Simulation summary

Calculations on Gd4Hf3O12 [P-1, triclinic] with r²SCAN yield an rms displacement of O along the a axis at 298 K of 0.074 Å, an rms displacement u_rms of O along [010] at T = 298 K of 0.075 Å and a r.m.s. amplitude of thermal vibration of O along the c-axis at T = 298 K of 0.080 Å.
With r²SCAN, we obtain for CaAgF3 [Pnma, orthorhombic] an rms displacement of F along the a axis at 298 K of 0.158 Å, an rms displacement u_rms of F along [010] at T = 298 K of 0.175 Å and a r.m.s. amplitude of thermal vibration of F along the c-axis at T = 298 K of 0.160 Å.
Calculations on CeSe2S [P21/m] with r2SCAN+rVV10 yield an rms displacement of S along the a axis at 298 K of 0.093 Å, an rms displacement u_rms of S along [010] at T = 298 K of 0.100 Å and a r.m.s. amplitude of thermal vibration of S along the c-axis at T = 298 K of 0.110 Å.
With r²SCAN, we obtain for calcite-type ZnCO3 a r.m.s. amplitude of thermal vibration of Zn along the c-axis at T = 298 K of 0.084 Å, a u_rms of Zn perpendicular to c at 298 K of 0.078 Å, a r.m.s. amplitude of thermal vibration of C along the c-axis at T = 298 K of 0.076 Å, a u_rms of C perpendicular to c at 298 K of 0.068 Å, a r.m.s. amplitude of thermal vibration of O along the c-axis at T = 298 K of 0.095 Å and a u_rms of O perpendicular to c at 298 K of 0.075 Å.
Calculations on rutile-type ZnF2 with r²SCAN yield a r.m.s. amplitude of thermal vibration of Zn along the c-axis at T = 298 K of 0.077 Å, a u_rms of Zn perpendicular to c at 298 K of 0.090 Å, a r.m.s. amplitude of thermal vibration of F along the c-axis at T = 298 K of 0.093 Å and a u_rms of F perpendicular to c at 298 K of 0.113 Å.
With r²SCAN, we obtain for AgZn2AlSe4 [I-42m, tetragonal] a r.m.s. amplitude of thermal vibration of Ag along the c-axis at T = 298 K of 0.157 Å, a u_rms of Ag perpendicular to c at 298 K of 0.153 Å, a r.m.s. amplitude of thermal vibration of Zn along the c-axis at T = 298 K of 0.122 Å, a u_rms of Zn perpendicular to c at 298 K of 0.119 Å, a r.m.s. amplitude of thermal vibration of Al along the c-axis at T = 298 K of 0.097 Å and a u_rms of Al perpendicular to c at 298 K of 0.103 Å.
With r2SCAN+rVV10, we obtain for Y4SnTe4 [C2/m] an rms displacement of Te along the a axis at 298 K of 0.096 Å, an rms displacement u_rms of Te along [010] at T = 298 K of 0.095 Å and a r.m.s. amplitude of thermal vibration of Te along the c-axis at T = 298 K of 0.097 Å.
With r²SCAN, we obtain for CsAlF4·2H2O [C2/c, monoclinic] an rms displacement of O along the a axis at 298 K of 0.134 Å, an rms displacement u_rms of O along [010] at T = 298 K of 0.175 Å, a r.m.s. amplitude of thermal vibration of O along the c-axis at T = 298 K of 0.127 Å, an rms displacement of H along the a axis at 298 K of 0.158 Å, an rms displacement u_rms of H along [010] at T = 298 K of 0.187 Å and a r.m.s. amplitude of thermal vibration of H along the c-axis at T = 298 K of 0.160 Å.
Calculations on Rb6IBr5 [C2/m, monoclinic] with r2SCAN+rVV10 yield an rms displacement of Br along the a axis at 298 K of 0.181 Å, an rms displacement u_rms of Br along [010] at T = 298 K of 0.181 Å and a r.m.s. amplitude of thermal vibration of Br along the c-axis at T = 298 K of 0.182 Å.
Calculations on protoenstatite (MgSiO3) with r²SCAN yield an rms displacement of O along the a axis at 298 K of 0.077 Å, an rms displacement u_rms of O along [010] at T = 298 K of 0.087 Å and a r.m.s. amplitude of thermal vibration of O along the c-axis at T = 298 K of 0.077 Å.
With r²SCAN, we obtain for barite (BaSO4) an rms displacement of Ba along the a axis at 298 K of 0.092 Å, an rms displacement u_rms of Ba along [010] at T = 298 K of 0.122 Å, a r.m.s. amplitude of thermal vibration of Ba along the c-axis at T = 298 K of 0.101 Å, an rms displacement of S along the a axis at 298 K of 0.092 Å, an rms displacement u_rms of S along [010] at T = 298 K of 0.101 Å and a r.m.s. amplitude of thermal vibration of S along the c-axis at T = 298 K of 0.092 Å.
With r²SCAN, we obtain for Sr4AlRuO8 [Cmmm] an rms displacement of Sr along the a axis at 298 K of 0.078 Å, an rms displacement u_rms of Sr along [010] at T = 298 K of 0.066 Å, a r.m.s. amplitude of thermal vibration of Sr along the c-axis at T = 298 K of 0.078 Å, an rms displacement of Al along the a axis at 298 K of 0.060 Å, an rms displacement u_rms of Al along [010] at T = 298 K of 0.066 Å and a r.m.s. amplitude of thermal vibration of Al along the c-axis at T = 298 K of 0.060 Å.